Computed values

Q: What does DFT-PBE give for Hf2CoNi3Si4 (space group C222) (+1.5% biaxial strain parallel to (001))?
A: The DOS within ~0.2 eV of E_F is 0.567 states/eV per atom, the spin polarisation in the vicinity of the Fermi level is 4.10 %, the highest spin magnetic moment among all atomic sites is 0.588 μB, the strain-induced change in total energy is 5.926 meV atom⁻¹ and the average in-plane normal stress (+ tensile, − compressive) is 4.718 GPa.

Task: estimate the DFT (LDA) result for Zr2Si (space group I4/mcm) (+4.5% biaxial strain parallel to (001)).
Answer: DOS within ~0.2 eV of E_F 0.463 states/eV per atom

Task: estimate the PBEsol+D3(BJ) result for AuAgGa2 (space group Fm-3m) (under an applied pressure of 3 GPa).
Answer: DOS within ~0.2 eV of E_F 0.383 states/eV per atom and average electron speed at the Fermi level 10.34 10⁵ m/s

Q: What does DFT-PBE give for Y3Si2Br (space group P-3m1)?
A: The DOS within ~0.2 eV of E_F is 0.324 states/eV per atom.